Q: What does r2SCAN molecular dynamics give for the recoil ejection of HfF from the surface of a-HfO<sub>2</sub>, initially bare, with O swapped for 2 F at 10.0 nm⁻² (outward-normal kick to the whole HfF group incl. shared ligands, 3 Hf-O, 2 Hf-F and 1 F-Hf bonds to the surface, Hf 3.39 Å below the highest atom, 1.19 nm² cell, 0 K, one trajectory, 18.36 eV recoil, departing fragment = kicked atoms plus ligands that stayed on them, minus any that broke away) (remark: may be off, as the trajectory didn't conserve energy well; a learned potential made the glass)?
A: The backward pull on the departing fragment at 13.82 fs is 6.58 eV/Å, the backward pull on the departing fragment at 25.42 fs is 7.70 eV/Å, the backward pull on the departing fragment at 41.31 fs is 6.58 eV/Å, the backward pull on the departing fragment at 60.59 fs is 2.59 eV/Å, the backward pull on the departing fragment at 80.94 fs is 2.53 eV/Å and the backward pull on the departing fragment at 102.47 fs is 3.88 eV/Å.